Calculated properties

crystal & case & functional & remark & result \\
\hline
Si-O bond-breaking step in the aqueous etch of Si(OSiH₃)₂(CH₃)-OSiH₃ (cluster model of an organosilicate low-k dielectric) by water aided by ethylenediamine & 3 further explicit waters, etchant at 1 mol/L, associative path & ωB97M-V/C-PCM//B3LYP-D4 & this method missed its lab check; the change with temperature is unreliable & decadic logarithm of the Eyring–Polanyi rate per bond in s⁻¹ at 80 °C with etchant at 1 mol dm⁻³ 2.1 \\
aqueous SiH(SiH₃)₂-GeH₃ + OH⁻ reaction (Si–Ge cleavage, SiGe cluster model) & 3 further explicit waters, etchant at 1 mol/L, associative path & ωB97M-V/C-PCM//B3LYP-D4 & this method missed its lab check & ΔG of the reactant complex vs. separated reactants (25 °C) 42.8 kJ mol⁻¹; Gibbs free energy change at 25 °C from the separated reactants to transition state 1 (Si-O bond-forming step) 43.5 kJ mol⁻¹; ΔG of the first intermediate (adduct) vs. separated reactants at 25 °C 12.2 kJ mol⁻¹; ΔG_TS2 relative to the free reactants (Si-Ge breaking, T = 25 °C) 50.5 kJ mol⁻¹; relative free energy of the bond-cleaved second intermediate bearing a new group on its center (25 °C, sum of isolated reactants set to zero) 5.9 kJ mol⁻¹; Gibbs energy ΔG of transition state 3 (hydrogen transfer step) with respect to infinitely separated reactants at 25 °C 27.5 kJ mol⁻¹ \\